Calculations on FeSe in P4/nmm with rev-vdW-DF2 (remark: doubtful) yield a minimum optical phonon frequency ω_min at the Γ point (imaginary modes negative) of 142.3 1/cm. With PBEsol, we obtain for AlAu₂ in P6₃/mmc a density of states within about 0.2 eV of the Fermi energy of 0.224 states/eV per atom. With PBEsol, we obtain for AuScSe₂ in P3m1 a theoretical bandgap of 0.00 eV. Calculations on hafnium silicate in P2₁ with PBEsol yield a Si-site bond length averaged over the 7 nearest neighbours of 2.048 Å.